First-principles data

Q: What does r2SCAN+rVV10 give for Sc4As3Te (Cmmm)?
A: The mean atomic volume is 21.4 Å^3/atom.